Calculated properties

At the HSE06 (relaxed in HSE06) level, the O-site N dopant in low-density a-InGaZnO4 (4.75 g/cc) (average over sites) (remark: a learned potential made the glass; not checked against measurements, and a related check on crystals missed; the sites that gave a value needn't be typical) shows an energy change on filling the oxygen vacancy from ½N2 (charge +2 before and -1 after, Fermi level at the conduction band edge, negative if favourable) of -0.51 eV.